At the ωB97X-D3(BJ) level, gaseous C6F5⁺ (singlet, cation of: pentafluorophenyl radical) (remark: a ground state's spin is unsure) shows a least positive Hirshfeld charge on one C atom of 0.05 e, a most positive Hirshfeld charge on one C atom of 0.17 e, a least positive Hirshfeld charge on one F atom of 0.01 e and a most positive Hirshfeld charge on one F atom of 0.05 e.